{"formula": "WC-type MoP", "xc": "GGA-PBE", "heat of formation [eV per atom]": -0.68}
{"formula": "monoclinic Sn3S4Se2", "sg": "#12", "xc": "vdW-DF-C09", "heat of formation [eV per atom]": -0.52}
{"formula": "orthorhombic ordered ZnS0.8Se0.2", "sg": "#44", "xc": "GGA-PBE", "heat of formation [eV per atom]": -0.79}
{"formula": "L10 NiPd", "xc": "PET-OMat-S (machine-learned potential)", "heat of formation [eV per atom]": 0.02}